orthorhombic CaZn₃O₄ [#38] (under biaxial strain of -1% in the (010) plane) was studied in LDA, where its mean electron mass equals 0.25 m_e.
Within RPBE+D3, CuAu-ordered InGaSb₂ is found to have a volume of 32.5 Å³/atom.
Within rev-vdW-DF2, hexagonal NbReS₄ [#187] (0.5 GPa) is found to have a density of states within about 0.2 eV of the Fermi level of 0.760 states/eV per atom.
Within r²SCAN+rVV10, monoclinic Pt₄GeSi₃ [#6] (remark: doubtful: it includes the strain energy of another functional's geometry) is found to have an energy of formation of -0.64 eV/atom.
Within LDA, trigonal Ti₂CN [#164] (+2.25% axial strain in the [0001] direction) is found to have a density of states within about 0.2 eV of the Fermi level of 0.406 states/eV per atom and a mean Fermi velocity of 3.812 10⁵ m/s.
Li2InGaO4 [P2/m] was studied in MACE-MPA-0 (machine-learned potential) (remark: without LO-TO splitting), where its top optical phonon equals 539 cm-1.
A two-dimensional structure of MnBr₂ (+1% equibiaxial in-plane strain) was studied in r²SCAN0, where its net moment equals 1.67 μB/atom.
rhombohedral AuCu₃OS [#160] was studied in PBE, where its energy of formation equals -0.22 eV/atom.
Within rigid-ion Morse (force field), SrZrO3 [R3m] is found to have an energy relative to the Amm2 structure of 0.00 meV/atom.
Within AM05, CdMnO2 [R-3m] (+2.4% biaxial strain in the (0001) plane, other dimensions held) (remark: doubtful) is found to have a density of states within about 0.2 eV of the Fermi level of 0.156 states/eV per atom and a spin polarisation near the Fermi level of 85.23 %.
Within PET-OMat-S (machine-learned potential), hexagonal FeTaN₂ [#187] is found to have a bulk modulus of 262 GPa.
Within SevenNet-0+D3(BJ) (machine-learned potential), hexagonal MoCrS₄ [#187] (under biaxial strain of +2.4% in the (0001) plane) is found to have a volume of 16.8 Å³/atom.
Within WC, GaAl3N4 [P3m1] (-1.6% uniaxial strain along [0001]) is found to have an energy relative to the unstrained cell of 2.781 meV/atom and a uniaxial stress, positive in tension of -5.107 GPa.
Within CHGNet 0.3.0 (machine-learned potential), Hf [Fm-3m] is found to have a shear modulus (Hill average) of 10.31 GPa, a Young's modulus (Hill average) of 30.02 GPa, an elastic constant C11 of 115.0 GPa, an elastic constant C12 of 110.2 GPa, an elastic constant C44 of 24.15 GPa and a Poisson's ratio (Hill average) of 0.455. Experiment gives Hf (P63/mmc) a Poisson's ratio of 0.29 (298 K). Experiment gives Hf (hcp, P63/mmc) a shear modulus of 56 GPa (polycrystal, 298 K) and a Young's modulus of 138 GPa (294 K).
In4Al2P3Sb3 [Cm] was studied in PET-OMat-S (machine-learned potential), where its energy of formation equals -0.18 eV/atom.
Within PBEsol, orthorhombic HfZrO₄ [#59] (+1.5% equibiaxial strain in (001), other strain components zero) is found to have a computed band gap of 3.91 eV.